First-principles data

Q: What does SevenNet-0 (machine-learned potential) give for MoW4Al [No. 12]?
A: The B_0 is 276 GPa.

Q: What does PET-MAD-S 1.6 (machine-learned potential) give for SrPbSe2 [No. 123]?
A: The B_0 is 48 GPa.

Q: What does SevenNet-l3i5 (machine-learned potential) give for YSc2InN4 [No. 74]?
A: The B_0 is 173 GPa.

Task: estimate the SevenNet-0 (machine-learned potential) result for MgLaYAg [No. 99].
Answer: B_0 42 GPa

Q: What does PBEsol give for ZrTaNi4Si4 [Cmmm]?
A: The B_0 is 201 GPa.

Q: What does PBEsol give for Ca4In3 [No. 148]?
A: The B_0 is 35 GPa.

Q: What does PBEsol give for BaAg2 [P6/mmm]?
A: The B_0 is 39 GPa.

Task: estimate the MACE-MPA-0 (machine-learned potential) result for Na2LiSc6Nb3N12 [No. 42].
Answer: B_0 161 GPa

Task: estimate the PBEsol result for BaMgCu2 [No. 166].
Answer: B_0 40 GPa

Task: estimate the r²SCAN result for Rh3In2S2 [No. 166].
Answer: B_0 111 GPa

Q: What does PET-OMat-S (machine-learned potential) give for Cr4Fe5 [No. 139]?
A: The B_0 is 158 GPa.

Task: estimate the PBEsol result for MgZn2S2Te [Imm2].
Answer: B_0 60 GPa

Task: estimate the PBEsol result for Li4Sc3InTe8 [No. 12].
Answer: B_0 46 GPa

Q: What does PET-MAD-S 1.6 (machine-learned potential) give for La2Au2Ga [No. 127]?
A: The B_0 is 68 GPa.

Task: estimate the HSE06 result for LaAl3S6 [No. 146].
Answer: B_0 80 GPa

Task: estimate the r²SCAN result for CuBSSe [No. 24].
Answer: B_0 109 GPa

Task: estimate the SevenNet-l3i5+D3(BJ) (machine-learned potential) result for Sn3S5Se [No. 157].
Answer: B_0 33 GPa

Task: estimate the MACE-MPA-0 (machine-learned potential) result for LiAgMn2Zr2S8 [No. 44] (remark: not the ground state).
Answer: B_0 59 GPa

Task: estimate the r²SCAN result for Ti3Pd2PtIn3 [P-62m].
Answer: B_0 136 GPa

Task: estimate the PET-OMat-S (machine-learned potential) result for Ta4Nb2C5 [No. 12].
Answer: B_0 253 GPa

Q: What does MACE-MPA-0 (machine-learned potential) give for HfZrRuRh [No. 216]?
A: The B_0 is 177 GPa.

Q: What does MACE-MPA-0 (machine-learned potential) give for LiLuS2 [No. 141]?
A: The B_0 is 55 GPa.

Q: What does PET-OMat-S (machine-learned potential) give for CoV2S4 [C2/m]?
A: The B_0 is 99 GPa.

Task: estimate the PBEsol result for Pd7SnGe2 [I4/mmm].
Answer: B_0 171 GPa

Q: What does PET-OMAD-S (machine-learned potential) give for Mg2La2Sb2N [I4/mmm]?
A: The B_0 is 64 GPa.

Task: estimate the PET-OMat-S (machine-learned potential) result for In3FeIr4O14 [No. 166].
Answer: B_0 175 GPa

Task: estimate the PET-OMAD-S+D3(BJ) (machine-learned potential) result for AlB2P2As [No. 119].
Answer: B_0 126 GPa

Task: estimate the PET-OMAD-S (machine-learned potential) result for CuAgAl12 [No. 12].
Answer: B_0 84 GPa

Q: What does PET-MAD-S 1.6 (machine-learned potential) give for Y3Zn [No. 65]?
A: The B_0 is 46 GPa.

Q: What does r²SCAN give for BaSrMn2F12 [R-3m]?
A: The B_0 is 63 GPa.

Q: What does PBEsol give for V2MoPd [No. 123]?
A: The B_0 is 219 GPa.

Q: What does PET-OMat-S (machine-learned potential) give for Mn2CoAl2B2 [Cmmm]?
A: The B_0 is 198 GPa.